Relaxed structures from a DFT study of Cu on Ti's site in TiO2 (I41/amd)

They can include metastable forms and reference structures, such as a clean host or a free molecule. Learned potentials proposed many of the starting structures, and made any amorphous part.

A periodic cell (CuO108Ti53, charge -2, net moment 1 μB), relaxed in HSE06:
162
Lattice="-3.7775 7.5551 9.5809 -7.5551 3.7775 -9.5809 -13.2214 -1.8888 4.7904" pbc="T T T"
O -15.123 2.827 -6.409
O -11.361 2.827 -6.389
O -7.554 2.832 -6.1
Ti -13.201 2.83 -5.999
Ti -9.385 2.829 -5.978
Ti -5.732 2.834 -5.981
O -13.231 4.72 -5.572
O -9.477 4.725 -5.556
O -17.003 2.836 -4.015
O -13.217 2.834 -4.005
O -9.484 2.835 -3.965
O -5.622 2.835 -3.964
O -9.416 6.611 -4.017
Ti -17.005 4.715 -3.598
Ti -13.224 4.713 -3.594
Ti -9.453 4.702 -3.591
O -15.115 4.721 -3.175
O -11.34 4.75 -3.176
O -7.551 4.715 -3.171
O -16.974 0.948 -1.603
O -13.217 0.946 -1.613
O -9.441 0.94 -1.608
O -5.66 0.936 -1.606
O -1.892 0.978 -1.631
O -20.775 4.69 -1.62
O -17 4.726 -1.619
O -13.229 4.716 -1.62
O -9.443 4.717 -1.613
O -5.663 4.726 -1.607
O -13.229 8.469 -1.637
O -9.437 8.466 -1.636
Ti -15.139 0.949 -1.207
Ti -7.559 0.943 -1.206
Ti -3.771 0.934 -1.199
Ti -11.343 0.955 -1.198
Ti -18.897 4.72 -1.197
Ti -15.115 4.727 -1.198
Ti -7.557 4.728 -1.202
Ti -11.337 4.751 -1.19
Ti -11.333 8.565 -1.206
O -18.857 2.841 -0.759
O -15.104 2.842 -0.776
O -11.334 2.829 -0.784
O -7.55 2.833 -0.781
O -3.777 2.835 -0.778
O -18.89 6.609 -0.781
O -15.113 6.613 -0.777
O -11.336 6.586 -0.793
O -7.552 6.61 -0.779
O -11.333 8.478 0.72
O -11.319 0.946 0.773
O -7.559 0.945 0.778
O -3.776 0.946 0.781
O -15.138 0.952 0.78
O -18.895 4.73 0.783
O -15.109 4.727 0.779
O -11.336 4.716 0.776
O -7.557 4.722 0.778
O -15.112 8.498 0.778
Ti -18.878 2.822 1.202
Ti -15.101 2.836 1.198
Ti -7.555 2.831 1.193
Ti -3.77 2.826 1.197
Ti -11.333 2.86 1.184
Ti -22.673 6.598 1.19
Ti -18.89 6.606 1.198
Ti -15.103 6.617 1.202
Ti -7.558 6.614 1.197
Ti -11.334 6.678 1.166
Ti -15.045 10.388 1.232
Cu -11.334 10.39 1.198
O -13.222 2.829 1.608
O -9.442 2.835 1.611
O -5.667 2.832 1.612
O -16.994 2.858 1.626
O -20.77 6.627 1.612
O -16.999 6.613 1.621
O -13.224 6.615 1.619
O -9.442 6.613 1.617
O -13.245 10.388 1.675
O -11.327 -0.914 3.153
O -15.108 2.843 3.175
O -11.328 2.847 3.169
O -7.557 2.833 3.168
O -3.779 2.833 3.172
O -18.89 6.61 3.176
O -15.112 6.61 3.176
O -11.331 6.641 3.175
O -7.554 6.608 3.173
Ti -13.217 -1.003 3.582
Ti -9.443 -0.953 3.582
Ti -16.996 2.836 3.596
Ti -13.218 2.813 3.603
Ti -9.45 2.833 3.59
Ti -5.669 2.83 3.588
Ti -1.878 2.827 3.593
Ti -20.783 6.623 3.591
Ti -16.998 6.617 3.595
Ti -13.213 6.61 3.603
Ti -9.456 6.618 3.594
Ti -5.672 6.613 3.596
O -9.443 0.946 4.008
O -13.215 0.974 3.992
O -16.999 4.724 4.016
O -13.214 4.735 4.012
O -9.443 4.725 4.009
O -5.67 4.719 4.001
O -20.807 8.498 4.01
O -17.012 8.495 4.015
O -13.251 8.494 4.031
O -9.41 8.493 4.03
O -13.221 -0.92 5.509
O -16.997 2.834 5.573
O -13.223 2.843 5.564
O -9.446 2.833 5.563
O -5.691 2.829 5.558
O -20.779 6.609 5.568
O -17.001 6.609 5.573
O -13.212 6.609 5.578
O -9.46 6.605 5.572
O -5.659 6.607 5.566
Ti -13.221 0.879 5.953
Ti -16.996 4.722 5.992
Ti -13.22 4.701 5.981
Ti -9.439 4.725 5.986
Ti -5.654 4.713 5.982
Ti -20.843 8.501 6.018
Ti -17.025 8.5 6
Ti -13.237 8.496 5.995
Ti -9.431 8.508 5.995
O -15.111 0.943 6.404
O -11.331 0.946 6.406
O -18.888 4.724 6.407
O -15.111 4.726 6.406
O -11.332 4.715 6.411
O -7.563 4.73 6.401
O -3.779 4.677 6.357
O -18.881 8.503 6.408
O -15.112 8.486 6.411
O -11.329 8.51 6.412
O -7.555 8.472 6.411
O -22.644 8.5 6.464
O -16.999 4.717 7.965
O -13.221 4.719 7.969
O -9.442 4.724 7.966
Ti -15.109 4.726 8.39
Ti -11.336 4.726 8.383
Ti -7.552 4.731 8.381
O -3.776 6.61 8.494
O -15.102 2.827 8.791
O -18.883 6.61 8.798
O -15.106 6.608 8.793
O -11.329 6.61 8.797
O -7.523 6.609 8.804
O -15.121 4.719 10.353
O -11.326 4.722 10.355
Ti -18.868 6.62 10.775
Ti -15.106 6.626 10.771
Ti -11.312 6.61 10.784
O -17.001 6.651 11.149
O -13.22 6.601 11.188
O -9.453 6.613 11.201

A periodic cell (CuO108Ti53, charge +1, net moment 4 μB), relaxed in HSE06:
162
Lattice="-3.7775 7.5551 9.5809 -7.5551 3.7775 -9.5809 -13.2214 -1.8888 4.7904" pbc="T T T"
O -15.135 2.832 -6.409
O -11.39 2.837 -6.386
O -7.557 2.889 -6.34
Ti -13.307 2.842 -5.987
Ti -9.625 2.842 -5.989
Ti -5.489 2.84 -5.987
O -13.247 4.726 -5.566
O -9.406 4.708 -5.586
O -16.995 2.838 -4.015
O -13.23 2.839 -4.011
O -9.504 2.84 -3.999
O -5.607 2.836 -3.999
O -9.455 6.602 -4.02
Ti -17.001 4.721 -3.591
Ti -13.23 4.726 -3.594
Ti -9.428 4.714 -3.588
O -15.108 4.73 -3.168
O -11.336 4.738 -3.162
O -7.558 4.701 -3.179
O -16.943 0.943 -1.592
O -13.199 0.941 -1.617
O -9.435 0.94 -1.622
O -5.668 0.942 -1.621
O -1.886 0.93 -1.608
O -20.778 4.722 -1.622
O -16.998 4.693 -1.611
O -13.215 4.739 -1.608
O -9.445 4.743 -1.617
O -5.667 4.722 -1.626
O -13.236 8.484 -1.614
O -9.429 8.48 -1.618
Ti -11.336 8.516 -1.288
Ti -15.03 0.941 -1.19
Ti -11.304 0.942 -1.22
Ti -7.543 0.952 -1.194
Ti -3.769 0.96 -1.207
Ti -18.892 4.722 -1.207
Ti -15.114 4.715 -1.194
Ti -11.339 4.721 -1.219
Ti -7.554 4.721 -1.193
O -18.93 2.814 -0.798
O -15.084 2.832 -0.775
O -11.322 2.835 -0.786
O -7.554 2.836 -0.78
O -3.776 2.834 -0.788
O -18.879 6.605 -0.79
O -15.123 6.606 -0.785
O -7.541 6.607 -0.785
O -11.331 6.656 -0.702
O -11.333 10.336 -0.735
O -15.091 0.939 0.782
O -11.339 0.929 0.771
O -7.56 0.945 0.772
O -3.792 0.951 0.772
O -18.884 4.712 0.766
O -15.088 4.726 0.783
O -11.333 4.685 0.794
O -7.579 4.726 0.78
O -15.137 8.494 0.766
O -11.334 8.528 1.023
Ti -15.112 10.391 1.15
Ti -18.884 2.826 1.204
Ti -15.102 2.829 1.198
Ti -11.335 2.758 1.205
Ti -7.562 2.831 1.2
Ti -3.784 2.834 1.192
Ti -11.329 6.452 1.242
Ti -22.621 6.59 1.186
Ti -18.866 6.601 1.183
Ti -15.107 6.612 1.194
Ti -7.548 6.614 1.199
Cu -11.333 10.451 1.227
O -16.993 2.846 1.608
O -13.218 2.821 1.616
O -9.448 2.818 1.616
O -5.672 2.844 1.614
O -20.771 6.597 1.601
O -16.995 6.602 1.607
O -13.206 6.664 1.606
O -9.459 6.665 1.608
O -13.272 10.373 1.653
O -11.343 -0.961 3.18
O -15.11 2.826 3.172
O -11.334 2.826 3.174
O -7.559 2.832 3.171
O -3.782 2.815 3.173
O -11.333 6.531 3.203
O -18.883 6.609 3.159
O -15.104 6.628 3.167
O -7.562 6.624 3.169
Ti -13.231 -0.958 3.63
Ti -9.482 -0.925 3.587
Ti -16.992 2.838 3.584
Ti -13.223 2.826 3.597
Ti -9.445 2.841 3.593
Ti -5.671 2.835 3.587
Ti -1.895 2.838 3.577
Ti -20.768 6.595 3.59
Ti -17 6.607 3.591
Ti -13.222 6.616 3.605
Ti -9.445 6.625 3.605
Ti -5.662 6.612 3.591
O -13.224 0.935 4.006
O -9.452 0.946 4.011
O -16.994 4.723 4.002
O -13.243 4.724 4.002
O -9.432 4.724 4.006
O -5.674 4.721 4.01
O -20.78 8.497 4.012
O -17.018 8.501 4.01
O -13.163 8.524 3.995
O -9.5 8.52 3.996
O -13.223 -0.91 5.571
O -17.006 2.835 5.559
O -13.219 2.84 5.56
O -9.445 2.837 5.568
O -5.663 2.838 5.568
O -20.753 6.604 5.556
O -16.998 6.606 5.559
O -13.229 6.624 5.554
O -9.435 6.625 5.558
O -5.673 6.605 5.566
Ti -20.776 8.501 5.942
Ti -13.222 0.931 5.992
Ti -17.001 4.717 5.981
Ti -13.228 4.712 5.971
Ti -9.464 4.721 5.975
Ti -5.713 4.719 5.979
Ti -17.004 8.499 5.966
Ti -13.209 8.511 5.982
Ti -9.444 8.513 5.994
O -15.12 0.963 6.405
O -11.326 0.96 6.407
O -18.891 4.718 6.405
O -15.113 4.724 6.4
O -11.337 4.737 6.391
O -7.562 4.724 6.396
O -3.778 4.735 6.427
O -22.617 8.48 6.445
O -18.871 8.498 6.41
O -15.104 8.492 6.401
O -11.329 8.526 6.401
O -7.549 8.497 6.407
O -16.999 4.71 7.957
O -13.222 4.712 7.953
O -9.451 4.722 7.951
Ti -15.109 4.723 8.37
Ti -11.341 4.72 8.376
Ti -7.571 4.705 8.381
O -15.107 2.825 8.799
O -18.863 6.606 8.804
O -15.106 6.601 8.797
O -11.336 6.609 8.796
O -7.558 6.61 8.801
O -11.34 4.715 10.347
O -15.108 4.709 10.354
Ti -18.874 6.604 10.781
Ti -15.121 6.573 10.773
Ti -11.337 6.604 10.758
O -16.999 6.581 11.207
O -13.235 6.609 11.197
O -9.467 6.612 11.197

A periodic cell (CuO108Ti53, net moment 3 μB), relaxed in HSE06:
162
Lattice="-3.7775 7.5551 9.5809 -7.5551 3.7775 -9.5809 -13.2214 -1.8888 4.7904" pbc="T T T"
O -15.105 2.835 -6.411
O -11.333 2.835 -6.413
O -7.554 2.779 -6.384
Ti -13.207 2.834 -5.994
Ti -9.425 2.828 -6.021
Ti -5.68 2.827 -6.017
O -13.215 4.725 -5.571
O -9.428 4.724 -5.57
O -16.977 2.838 -4.02
O -13.221 2.835 -4.015
O -9.44 2.836 -4.014
O -5.676 2.832 -4.014
O -9.455 6.61 -4.01
O -20.774 2.816 -3.811
Ti -16.989 4.717 -3.594
Ti -13.214 4.718 -3.596
Ti -9.446 4.72 -3.592
O -15.11 4.728 -3.176
O -11.333 4.72 -3.176
O -7.556 4.725 -3.174
O -16.996 0.943 -1.619
O -13.22 0.94 -1.616
O -9.444 0.948 -1.619
O -5.671 0.946 -1.624
O -1.902 0.963 -1.614
O -17.002 4.723 -1.622
O -13.222 4.718 -1.618
O -9.445 4.718 -1.617
O -5.666 4.719 -1.617
O -20.776 4.795 -1.584
O -13.218 8.505 -1.613
O -9.447 8.507 -1.613
Ti -15.119 0.945 -1.211
Ti -11.341 0.95 -1.2
Ti -7.564 0.943 -1.198
Ti -3.793 0.949 -1.195
Ti -18.884 4.71 -1.18
Ti -15.107 4.724 -1.198
Ti -11.334 4.738 -1.191
Ti -7.558 4.722 -1.197
Ti -11.333 8.528 -1.165
O -18.9 2.831 -0.781
O -15.111 2.831 -0.778
O -11.332 2.831 -0.776
O -7.555 2.833 -0.779
O -3.787 2.836 -0.78
O -18.871 6.614 -0.778
O -15.108 6.606 -0.781
O -11.331 6.612 -0.787
O -7.558 6.608 -0.781
O -11.332 10.436 -0.769
O -15.109 0.943 0.78
O -11.336 0.945 0.782
O -7.554 0.948 0.777
O -3.799 0.949 0.769
O -18.884 4.717 0.777
O -15.114 4.717 0.777
O -11.337 4.717 0.775
O -7.551 4.72 0.777
O -15.113 8.494 0.774
O -11.332 8.463 0.768
Ti -18.894 2.816 1.197
Ti -15.121 2.827 1.194
Ti -11.321 2.841 1.191
Ti -7.551 2.833 1.196
Ti -3.781 2.828 1.197
Ti -22.675 6.62 1.203
Ti -18.892 6.611 1.196
Ti -15.117 6.607 1.195
Ti -11.325 6.629 1.201
Ti -7.55 6.61 1.197
Cu -11.329 10.332 1.219
Ti -15.078 10.384 1.187
O -16.998 2.83 1.617
O -13.222 2.829 1.63
O -9.444 2.837 1.619
O -5.664 2.838 1.616
O -20.779 6.605 1.616
O -17.002 6.61 1.615
O -13.228 6.6 1.62
O -9.436 6.597 1.619
O -13.244 10.412 1.612
O -11.32 -0.924 3.179
O -15.108 2.818 3.178
O -11.335 2.819 3.18
O -7.552 2.836 3.175
O -3.772 2.838 3.168
O -18.889 6.608 3.173
O -15.116 6.603 3.172
O -11.331 6.617 3.174
O -7.549 6.605 3.174
Ti -13.221 -0.963 3.497
Ti -9.427 -0.941 3.597
Ti -17.002 2.834 3.596
Ti -13.222 2.832 3.573
Ti -9.445 2.834 3.597
Ti -5.668 2.837 3.597
Ti -1.892 2.823 3.61
Ti -20.78 6.61 3.591
Ti -17.004 6.613 3.592
Ti -13.226 6.613 3.573
Ti -9.439 6.61 3.591
Ti -5.665 6.608 3.594
O -9.43 0.948 4.011
O -17 4.719 4.014
O -13.22 4.718 4.012
O -9.441 4.718 4.014
O -5.657 4.723 4.014
O -20.777 8.499 4.006
O -16.999 8.499 4.009
O -13.244 8.496 4.008
O -9.426 8.492 4.01
O -13.222 0.913 4.082
O -16.978 2.83 5.574
O -9.464 2.83 5.574
O -5.661 2.835 5.569
O -13.222 2.869 5.591
O -20.77 6.605 5.566
O -17 6.611 5.567
O -13.222 6.621 5.568
O -9.447 6.608 5.569
O -5.673 6.613 5.571
Ti -13.219 1.1 6.035
Ti -16.995 4.724 5.989
Ti -9.439 4.724 5.991
Ti -5.655 4.722 5.995
Ti -13.218 4.795 5.999
Ti -20.803 8.496 5.98
Ti -17.012 8.5 5.986
Ti -13.236 8.532 5.983
Ti -9.466 8.502 5.978
O -15.095 0.892 6.402
O -11.347 0.892 6.402
O -18.882 4.716 6.407
O -15.109 4.737 6.413
O -11.333 4.736 6.411
O -7.554 4.717 6.407
O -3.778 4.741 6.41
O -22.638 8.521 6.404
O -18.881 8.5 6.408
O -15.111 8.505 6.408
O -11.338 8.501 6.401
O -7.562 8.502 6.397
O -16.998 4.73 7.967
O -13.22 4.729 7.969
O -9.441 4.722 7.965
Ti -15.114 4.718 8.389
Ti -11.33 4.718 8.387
Ti -7.553 4.722 8.382
O -15.127 2.84 8.806
O -18.893 6.611 8.805
O -15.102 6.613 8.809
O -11.324 6.612 8.802
O -7.55 6.611 8.795
O -15.104 4.726 10.367
O -11.336 4.722 10.362
Ti -18.934 6.613 10.77
Ti -15.057 6.62 10.772
Ti -11.299 6.611 10.775
O -16.999 6.601 11.211
O -13.214 6.614 11.19
O -9.445 6.609 11.193

A periodic cell (CuO108Ti53, charge -1, net moment 2 μB), relaxed in HSE06:
162
Lattice="-3.7775 7.5551 9.5809 -7.5551 3.7775 -9.5809 -13.2214 -1.8888 4.7904" pbc="T T T"
O -15.113 2.834 -6.407
O -11.338 2.834 -6.409
O -7.555 2.833 -6.398
Ti -13.213 2.835 -6.001
Ti -9.426 2.833 -6.023
Ti -5.687 2.833 -6.026
O -13.223 4.723 -5.57
O -9.452 4.724 -5.571
O -16.988 2.841 -4.016
O -13.22 2.835 -4.012
O -9.435 2.834 -4.015
O -5.678 2.834 -4.015
O -9.449 6.611 -4.012
Ti -16.997 4.722 -3.593
Ti -13.215 4.716 -3.593
Ti -9.447 4.708 -3.601
O -15.107 4.727 -3.173
O -11.332 4.721 -3.176
O -7.556 4.726 -3.177
O -16.994 0.942 -1.618
O -13.217 0.941 -1.617
O -9.442 0.942 -1.618
O -5.666 0.946 -1.619
O -1.891 0.953 -1.616
O -20.777 4.715 -1.612
O -16.994 4.719 -1.616
O -13.218 4.717 -1.616
O -9.443 4.716 -1.618
O -5.667 4.719 -1.62
O -13.222 8.49 -1.614
O -9.443 8.49 -1.615
Ti -15.121 0.942 -1.21
Ti -11.335 0.947 -1.198
Ti -7.559 0.943 -1.204
Ti -3.779 0.948 -1.201
Ti -18.886 4.72 -1.199
Ti -15.107 4.719 -1.198
Ti -11.33 4.733 -1.187
Ti -7.558 4.722 -1.203
Ti -11.333 8.52 -1.161
O -18.878 2.834 -0.782
O -15.105 2.83 -0.78
O -11.33 2.829 -0.779
O -7.554 2.831 -0.781
O -3.777 2.838 -0.781
O -18.885 6.61 -0.78
O -15.107 6.606 -0.781
O -11.33 6.605 -0.778
O -7.554 6.606 -0.781
O -11.332 10.388 -0.788
O -15.11 0.943 0.78
O -11.337 0.942 0.778
O -7.558 0.945 0.777
O -3.791 0.952 0.773
O -18.89 4.721 0.777
O -15.115 4.718 0.777
O -11.334 4.714 0.777
O -7.554 4.72 0.776
O -15.123 8.492 0.773
O -11.334 8.469 0.781
Ti -18.887 2.821 1.189
Ti -15.105 2.827 1.197
Ti -11.336 2.843 1.194
Ti -7.555 2.83 1.196
Ti -3.776 2.832 1.197
Ti -22.675 6.607 1.202
Ti -18.892 6.605 1.196
Ti -15.11 6.608 1.197
Ti -11.334 6.643 1.203
Ti -7.553 6.608 1.197
Ti -15.076 10.388 1.191
Cu -11.333 10.389 1.197
O -17 2.83 1.615
O -13.223 2.831 1.616
O -9.444 2.833 1.617
O -5.669 2.837 1.617
O -20.778 6.61 1.616
O -17.002 6.608 1.617
O -13.229 6.6 1.62
O -9.437 6.6 1.621
O -13.252 10.389 1.613
O -11.333 -0.935 3.176
O -15.111 2.835 3.173
O -11.334 2.837 3.175
O -7.556 2.835 3.174
O -3.782 2.832 3.175
O -18.89 6.61 3.173
O -15.115 6.611 3.175
O -11.333 6.618 3.178
O -7.55 6.61 3.175
Ti -13.221 -0.961 3.626
Ti -9.445 -0.941 3.589
Ti -17.002 2.836 3.589
Ti -13.223 2.825 3.604
Ti -9.449 2.837 3.592
Ti -5.67 2.837 3.595
Ti -1.892 2.835 3.596
Ti -20.782 6.611 3.593
Ti -17.003 6.615 3.593
Ti -13.225 6.612 3.596
Ti -9.444 6.616 3.592
Ti -5.667 6.613 3.597
O -13.222 0.95 4.013
O -9.444 0.95 4.01
O -17.001 4.723 4.011
O -13.222 4.725 4.01
O -9.443 4.724 4.012
O -5.663 4.722 4.014
O -20.784 8.5 4.007
O -17.003 8.5 4.009
O -13.231 8.5 4.008
O -9.434 8.498 4.009
O -13.222 -0.913 5.571
O -17.003 2.836 5.567
O -13.222 2.842 5.567
O -9.441 2.837 5.568
O -5.664 2.834 5.57
O -20.766 6.603 5.563
O -16.999 6.611 5.568
O -13.223 6.613 5.567
O -9.443 6.612 5.569
O -5.67 6.611 5.571
Ti -13.222 0.911 5.994
Ti -16.996 4.721 5.989
Ti -13.22 4.712 5.983
Ti -9.439 4.725 5.988
Ti -5.654 4.721 5.995
Ti -20.809 8.5 5.981
Ti -17.01 8.502 5.99
Ti -13.226 8.503 5.981
Ti -9.44 8.508 5.983
O -15.118 0.957 6.411
O -11.326 0.957 6.411
O -18.885 4.72 6.409
O -15.111 4.725 6.408
O -11.332 4.726 6.407
O -7.555 4.724 6.407
O -3.778 4.733 6.409
O -22.635 8.5 6.404
O -18.88 8.501 6.408
O -15.108 8.503 6.406
O -11.332 8.498 6.405
O -7.556 8.504 6.406
O -16.997 4.721 7.966
O -13.221 4.718 7.965
O -9.443 4.719 7.964
Ti -15.109 4.726 8.389
Ti -11.334 4.724 8.383
Ti -7.554 4.721 8.384
O -15.111 2.833 8.803
O -18.882 6.61 8.802
O -15.108 6.609 8.802
O -11.329 6.61 8.8
O -7.548 6.611 8.797
O -15.109 4.722 10.36
O -11.337 4.721 10.358
Ti -18.874 6.614 10.786
Ti -15.114 6.616 10.785
Ti -11.322 6.609 10.782
O -17 6.602 11.2
O -13.224 6.612 11.199
O -9.453 6.611 11.198
